Calculated properties

Ni2Co3La (P6/mmm), double counting: fixed, kelvin: 600 by PBEsol+DMFT at 600 K with a fixed double counting -> proportion of states on the magnetic ions at the poorer edge of the DMFT band gap, defined as 0 if the gap is absent or set by a broad band 0.0 %
MnHAsO3 (P21), double counting: following, kelvin: 600 by PBEsol+DMFT at 600 K -> proportion of states on the magnetic ions at the poorer edge of the DMFT band gap, defined as 0 if the gap is absent or set by a broad band 6 %, site-averaged persistent magnetic moment μ_Mn in DMFT 4.8 μB